According to r2SCAN+rVV10, Sr2Ni2Cu in R-3m, No. 166 has a mean Bader atomic volume of strontium of 36.4 Å^3, a mean Bader atomic volume of nickel of 18.9 Å^3 and a mean Bader atomic volume of copper of 18.4 Å^3. According to DFT-r2SCAN, MgZrMoO6 in P42nm has an electric field gradient Vzz at Mg of 0.31 ×10²¹ V/m², an EFG asymmetry (Mg) of 0.10, an unsigned quadrupole coupling constant (QCC) of Mg of 1.49 MHz, a highest pure quadrupole resonance frequency of magnesium of 0.446 MHz, an electric field gradient Vzz at Zr of 5.01 ×10²¹ V/m² and an EFG asymmetry (Zr) of 0.36. At the r2SCAN + SOC level, Ba2LaBiO6 in R-3, No. 148 shows a r²SCAN bandgap including SOC of 2.72 eV. In the lab, Ba2LaBiO6 (monoclinic double perovskite, C2/m) shows an optical gap of 1.77 eV (powder, diffuse reflectance). According to r2SCAN+rVV10, EuMn2Sb2 in P-3m1, No. 164 has an intensity reflection coefficient at 450 nm of 40 %, an intensity reflection coefficient at 550 nm of 37 %, an intensity reflection coefficient at 633 nm of 37 % and an intensity reflection coefficient at 650 nm of 37 %. According to r2SCAN+rVV10, SbNSe in P21/c, No. 14 has a 5s orbital population per Sb atom (occupied states) of 1.8, an occupied Sb 5s band center relative to the valence band maximum of -8.52 eV, a 5p orbital population per Sb atom (occupied states) of 2.5, an occupied Sb 5p band center relative to the valence band maximum of -2.79 eV, a 2p orbital population per N atom (occupied states) of 3.0 and an occupied N 2p band center relative to the valence band maximum of -7.04 eV. At the r2SCAN + SOC level, SrCaMgSbP in Cmc21, No. 36 shows a r²SCAN bandgap including SOC of 1.11 eV. At the DFT-r2SCAN level, YGa2 in P6/mmm (remark: metallic, and in good metals electrons carry most of the heat) shows a κe (Wiedemann–Franz, 300 K) of 26 W/(m·K), a Pugh ratio (K/G) of 1.30, a compressional wave velocity of 5.24 km/s, a shear wave velocity of 3.23 km/s, an average elastic wave velocity vm of 3.57 km/s, a Debye temperature of 386 K and a κph,min of 0.86 W/(m·K). According to DFT-r2SCAN, Ca2Pt4AuSi3 in P-4m2, No. 115 has an electric field gradient Vzz at Ca of 1.75 ×10²¹ V/m², an EFG asymmetry (Ca) of 0.02, an unsigned quadrupole coupling constant (QCC) of Ca of 1.73 MHz and a highest pure quadrupole resonance frequency of calcium of 0.370 MHz.